Computed values

CaCo4O5 in C2/m by r2SCAN+U => mass density 5.69 g/cm^3, E_hull (compound itself excluded from the hull) 32 meV per atom
V3BeN in Cmcm by r²SCAN => G 141 GPa, E-modulus 351 GPa